{"formula": "pristine surface of amorphous Al2O3", "case": "Cl atom (bonded to Al, and to Al of the surface; Cl-Al 2.61 Å, Cl-surface Al 2.18 Å) of intact adsorbed AlCl3, coverage = 0.90/nm2", "xc": "PBEsol ΔSCF on r²SCAN+rVV10 geometries", "remark": "its lab check passed, but had no case like this; one small patch, and a learned potential made the glass; partly dissociated, with a bond stretched by over 18%; a bond of the surface opens", "core-level Cl 2p3/2 binding energy (from the vacuum level of the adsorbate-free surface, calibrated to one measured line) [eV]": 205.47}
{"formula": "OH-terminated m-HfO2(001) (7.6 bridging OH nm⁻²)", "case": "Cl atom (in AlCl2; bonded to Al, and to Hf of the surface; accepting an H bond from O) of reacted AlCl3 (split into AlCl2 (on Hf and O) and Cl (on Hf)), coverage = 0.95/nm2", "xc": "HSE06 ΔSCF on r²SCAN+rVV10 geometries", "remark": "its lab check passed, but had no case like this; other products may be lower", "core-level Cl 2p3/2 binding energy (from the vacuum level of the adsorbate-free surface, calibrated to one measured line) [eV]": 203.91}